DFT results

Task: estimate the r2SCAN with the gap of HSE06, with independent particles result for Sc2SnTe4 [Pnma].
Answer: largest principal refractive index at 1310 nm 3.64

Q: What does r2SCAN with the gap of HSE06, with independent particles give for ScInTe3 [R3m]?
A: The largest principal refractive index at 1310 nm is 3.22.

Task: estimate the r2SCAN with the gap of HSE06, with independent particles result for monoclinic CuLaSe2 [P21/c].
Answer: largest principal refractive index at 1310 nm 3.05

Task: estimate the r2SCAN with the gap of HSE06, with independent particles result for orthorhombic AlCuSeS [I212121].
Answer: largest principal refractive index at 1310 nm 2.46

Task: estimate the r2SCAN with the gap of HSE06, with independent particles result for CaMg2As2 [P-3m1].
Answer: largest principal refractive index at 1310 nm 2.90

Task: estimate the r2SCAN with the gap of HSE06, with independent particles result for orthorhombic ScCuBaS3 [Cmcm].
Answer: largest principal refractive index at 1310 nm 2.64

Task: estimate the r2SCAN with the gap of HSE06, with independent particles result for rhombohedral InScSe2 [R-3m].
Answer: largest principal refractive index at 1310 nm 3.31

Q: What does r2SCAN with the gap of HSE06, with independent particles give for 2H-SnS2 [P-3m1]?
A: The largest principal refractive index at 1310 nm is 2.75.

Task: estimate the r2SCAN with the gap of HSE06, with independent particles result for Ba2Cu2S3 [C2/m].
Answer: largest principal refractive index at 1310 nm 2.59

Q: What does r2SCAN with the gap of HSE06, with independent particles give for orthorhombic ScCuSrS3 [Cmcm]?
A: The largest principal refractive index at 1310 nm is 2.62.

Q: What does r2SCAN with the gap of HSE06, with independent particles give for tetragonal AlCd2CuS4 [I-4]?
A: The largest principal refractive index at 1310 nm is 2.36.

Task: estimate the r2SCAN with the gap of HSE06, with independent particles result for LaAgTe2 [P21/c].
Answer: largest principal refractive index at 1310 nm 3.35

Q: What does r2SCAN with the gap of HSE06, with independent particles give for chalcopyrite copper indium disulfide [I-42d]?
A: The largest principal refractive index at 1310 nm is 2.87.

Task: estimate the r2SCAN with the gap of HSE06, with independent particles result for SrBe3O4 [P-62c].
Answer: largest principal refractive index at 1310 nm 1.71